Computed values

Bi<sub>2</sub>CaO<sub>6</sub> (P4<sub>2</sub>/mnm, No. 136), at 300 K by r²SCAN => lattice thermal conductivity along the a axis within a single 100 nm grain 5.9 W/(m K), phonon thermal conductivity in the b direction inside one 100 nm grain 5.9 W/(m K), κ<sub>L</sub> ∥ c (within one 100 nm grain) 4.5 W/(m K)
PbCuDy (P6<sub>3</sub>mc, No. 186), electrons by HSE06 => thermopower at 900 K for a doping level of 1e+18 cm⁻³ -26 μV/K, thermopower at 900 K for a doping level of 1e+19 cm⁻³ -26 μV/K, thermopower at 900 K for a doping level of 1e+20 cm⁻³ -27 μV/K, thermopower at 900 K for a doping level of 1e+21 cm⁻³ -31 μV/K
MnThTe3 (Cmcm), at 300 K by r2SCAN+rVV10 => force from third-order IFCs as % of that from second-order IFCs at classical thermal displacements 19, % of heat-carrying phonon scattering from 4ph processes 16, percentage contribution of tunneling to thermal conductivity 15
SrHI (P4/nmm), at 300 K by r2SCAN+rVV10 => lattice thermal conductivity κ<sub>L</sub> 2.6 W/(m K), lattice thermal conductivity κ<sub>pure</sub> of isotopically pure material 2.6 W/(m K), lattice contribution to the thermal conductivity with 100 nm grains 2.1 W/(m K), lattice thermal diffusivity 2.2 mm²/s, isochoric heat capacity per unit volume 1.21 MJ/(m³ K), heat-capacity-weighted anharmonic phonon linewidth as a percentage of frequency 2.8
vacancy-ordered double perovskite SnCs<sub>2</sub>Br<sub>6</sub>, at 300 K by r2SCAN+rVV10 => median mean free path of heat carriers 8.2 nm, median heat-carrier speed 1.3 km/s, τ<sub>median</sub> of heat-conducting phonons 6.1 ps
MgSmRbS<sub>3</sub> (P2<sub>1</sub>/m, No. 11), Sm 3d core level, reference: fcc samarium, in space group 225 by r²SCAN => chemical shift of the core level 0.37 eV, initial-state shift -1.45 eV, final-state screening contribution to the chemical shift 1.82 eV
Al<sub>2</sub>CTe (I-42d, No. 122), at 600 K by r²SCAN => 50% quantile of the κ<sub>L</sub>-weighted phonon frequency distribution for a 100 nm grain size 80 cm⁻¹, 90% quantile of the κ<sub>L</sub>-weighted phonon frequency distribution for a 100 nm grain size 276 cm⁻¹
CuMgP (Pnma, No. 62) by r²SCAN => s<sub>11</sub>(0 K) 5.77 1/TPa, s<sub>22</sub>(0 K) 6.38 1/TPa, s<sub>33</sub>(0 K) 7.10 1/TPa, s<sub>12</sub>(0 K) -0.66 1/TPa, s<sub>13</sub>(0 K) -1.51 1/TPa, s<sub>23</sub>(0 K) -2.35 1/TPa
Sc<sub>2</sub>CuAgO<sub>4</sub> (P-6m2, No. 187), at 300 K by r²SCAN => a-axis phonon thermal conductivity κ<sub>ph</sub> 18 W/(m K), lattice contribution to the b-axis thermal conductivity 18 W/(m K), lattice thermal conductivity along the c axis 26 W/(m K)
rock-salt LaP (Fm-3m, No. 225) by r2SCAN+rVV10 (remark: without LO-TO splitting) => maximum zone-center phonon frequency (no LO-TO splitting) 163 cm⁻¹
TeSe<sub>2</sub> (R-3m, No. 166), electrons by r2SCAN with spin–orbit coupling (remark: The undoped crystal's own electrons and holes change the coefficient by 10 μV/K or more up to 10¹⁸ per cm³ at 300 K, up to 10¹⁹ at 600 K and up to 10¹⁹ at 900 K, and the second set's often at heavier doping and lower temperature too. Those values hang on the gap, and on giving electrons and holes the same relaxation time. r2SCAN usually makes a gap too narrow. HSE06 gives these bands a gap of 0.21 eV) => (PF/τ)_max (300 K, abs(S) ≥ 100 μV/K) 0.91 ×10¹⁰ W/(m K² s), (PF/τ)_max (600 K, abs(S) ≥ 100 μV/K) 3.1 ×10¹⁰ W/(m K² s)
AlRbF<sub>4</sub> (P4/mbm, No. 127) by r²SCAN => highest polar longitudinal optical phonon frequency 777 cm⁻¹